- Hf3Ru4Zn (space group P4/mmm): r2SCAN plasma energy 4.92 eV, RMS Fermi velocity 5.91 ×10⁵ m/s, product of resistivity and mean free path 12.7 ×10⁻¹⁶ Ω m², minimum plasma energy ħω_p 4.90 eV, ωp,max 4.93 eV, ρ × λ (best axis) 12.0 ×10⁻¹⁶ Ω m²